{"compound": "InGaN2", "space_group": "P-3m1", "method": "LDA", "harmonic average of the effective mass of holes over crystal directions [m_e]": 0.611}
{"compound": "zircon-type lutetium orthovanadate", "space_group": "I41/amd, no. 141", "system": "+0.5% uniaxial deformation along [110]", "method": "PBEsol", "remark": "doubtful", "harmonic average of the effective mass of holes over crystal directions [m_e]": 6.768}